When the Be_C defect in 4H-SiC (4H polytype, charge -2, on the C site with 4 Si at 1.89 Å, atom: Si with 3 C at 1.91 to 1.92 Å and 1 Be at 1.95 Å, 1.9 Å from the defect) is calculated with r2SCAN (remark: metastable, as the same atoms form a lower defect), the Bader charge of Si (ground state) is 1.43 e and the change in the Bader charge of Si (from the perfect crystal) is -1.30 e.
We ran r2SCAN on r2SCAN+rVV10 geometries on a Si atom (in C8H21N2Si; bonded to H and 2 N, and to O and Cu of the surface) of reacted SiH2(NEt2)2 (split into C8H21N2Si (on Cu and O) and H (on Cu)) on bare Cu2O(111) (coverage 0.81 per nm²) (remark: another termination may be more stable; the surface is metastable, as it has a lower form; includes a rearrangement of the slab; other products may be lower) and found that its Bader charge of Si (ground state) is 2.97 e, its Bader charge of Si (with the core hole, counting its charge) is 2.64 e and its adsorbate's gain of Bader electrons with the core hole (which overstates the charge transfer) is 0.43.
When a Si atom (bonded to 2 C and 2 Cl) of intact adsorbed SiMe2Cl2 on clean (111) surface of iridium (surface coverage 0.98 nm⁻²) is calculated with r2SCAN on r2SCAN+rVV10 geometries (remark: at best metastable, as a reacted form is lower), the Bader charge of Si (ground state) is 2.80 e, the Bader charge of Si (with the core hole, counting its charge) is 1.89 e and the adsorbate's gain of Bader electrons with the core hole (which overstates the charge transfer) is 0.45.
When a Si atom (in C3H9Si; bonded to 3 C, and to C of the surface) of the adsorbed product of the step C-H* + SiMe3(NMe2) → C-SiMe3* + HNMe2 on fully hydrogen-passivated diamond(111) surface, one H on every top C (surface coverage 1.14 nm⁻²) is calculated with r2SCAN on r2SCAN+rVV10 geometries (remark: the product may have lower forms), the Bader charge of Si (ground state) is 2.63 e, the Bader charge of Si (with the core hole, counting its charge) is 1.39 e and the adsorbate's gain of Bader electrons with the core hole (which overstates the charge transfer) is 0.77.
When a Si atom (bonded to O and 3 C) of intact adsorbed SiMe3(OH) on clean (110) surface of molybdenum (surface coverage 0.89 nm⁻²) is calculated with r2SCAN on r2SCAN+rVV10 geometries (remark: the hole is probably overscreened in this small cell), the Bader charge of Si (with the core hole, counting its charge) is 2.17 e and the adsorbate's gain of Bader electrons with the core hole (which overstates the charge transfer) is 0.37.
When a Si atom (in C4H13N2Si; bonded to H and 2 N, and to N of the surface) of the adsorbed product of the step N-SiH2(NHtBu)* + NH2 → N-SiH(NH2)(NHtBu)* + H (earlier: SiH2(NHtBu)2 binds at N-H and loses NHtBu as tBuNH2) on β-Si3N4(0001) with 6.0 NH2 and 6.0 NH per nm² (coverage 0.67 per nm²) is calculated with r2SCAN on r2SCAN+rVV10 geometries (remark: the product may have lower forms), the Bader charge of Si (ground state) is 2.99 e, the Bader charge of Si (with the core hole, counting its charge) is 2.78 e and the adsorbate's gain of Bader electrons with the core hole (which overstates the charge transfer) is 0.33.
We ran r2SCAN on interstitial Si in W2N [I41/amd] and found that its Bader charge of Si is -0.08 e, its magnetic moment of Si is 0 μB, its relaxation volume is 22.0 Å³, its shortest Si-W distance is 2.23 Å and its shortest Si-N distance is 2.83 Å.
When a surface Si atom (bonded to 4 O, and to N of the adsorbate; 1.2 Å below the adsorbate-free surface's top heavy atom) beside the adsorbed product of the step O-AlMe2* + N2H4 → O-AlMe(NHNH2)* + CH4 (earlier: AlMe3 monomer binds at O-H and loses Me as CH4) on α-cristobalite SiO₂(101) slab with single (Q3) silanols at a coverage of 4.9 nm⁻² (surface coverage 0.61 nm⁻²) is calculated with r2SCAN on r2SCAN+rVV10 geometries (remark: the product may have lower forms), the Bader charge of Si (ground state) is 3.23 e and the Bader charge of Si (with the core hole, counting its charge) is 3.37 e.
When the Si_Al defect in RuAl [Pm3̄m] (CsCl structure, 108-atom host supercell) is calculated with r2SCAN, the Bader charge of Si is 0.59 e, the shortest Si-Ru distance is 2.53 Å, the displacement of Si off the lattice site is 0.00 Å, the coordination number of Si is 8, the relaxation volume is -2.3 Å³ and the isotropic value of the elastic dipole tensor is -3.2 eV.
When a Si atom (in C3H9Si; bonded to 3 C, and to 3 Co of the surface) of the adsorbed product of the step SiHMe3 → SiMe3* + H* on clean (0001) surface of cobalt (surface coverage 1.19 nm⁻²) is calculated with r2SCAN on r2SCAN+rVV10 geometries (remark: the product may have lower forms), the Bader charge of Si (ground state) is 1.99 e, the Bader charge of Si (with the core hole, counting its charge) is 1.06 e and the adsorbate's gain of Bader electrons with the core hole (which overstates the charge transfer) is 0.87.
When a surface Si atom (bonded to Cl and 2 Si, and to O of the adsorbate; 1.8 Å below the adsorbate-free surface's top heavy atom) beside reacted H2O2 (split into H2O (with no bond to the surface) and O (on Si)) on (111) face of silicon whose topmost atoms each carry a single chlorine atom (surface coverage 0.87 nm⁻²) is calculated with r2SCAN on r2SCAN+rVV10 geometries (remark: other products may be lower), the Bader charge of Si (ground state) is 1.57 e and the Bader charge of Si (with the core hole, counting its charge) is 0.65 e.
When a Si atom (in H3NSi3; bonded to H and N, and to 3 Pt of the surface; one of 3 alike) of reacted trisilylamine (split into H3NSi3 (on Pt) and 6 × H (on Pt)) on clean (111) surface of platinum (surface coverage 0.94 nm⁻²) is calculated with r2SCAN on r2SCAN+rVV10 geometries (remark: other products may be lower), the Bader charge of Si (ground state) is 2.40 e, the Bader charge of Si (with the core hole, counting its charge) is 1.28 e and the adsorbate's gain of Bader electrons with the core hole (which overstates the charge transfer) is 1.74.
We ran r2SCAN on r2SCAN+rVV10 geometries on a surface Si atom (bonded to 3 Ge, and to Cl of the adsorbate; 0.6 Å below the adsorbate-free surface's top heavy atom) beside intact adsorbed TaCl5 on bare Si₀.₅Ge₀.₅(100) in the p(2×2) buckled-dimer reconstruction (surface coverage 0.82 nm⁻²) (remark: one random arrangement of the alloy; partly dissociated, with a bond stretched by over 18%) and found that its Bader charge of Si (ground state) is 0.72 e and its Bader charge of Si (with the core hole, counting its charge) is -0.04 e.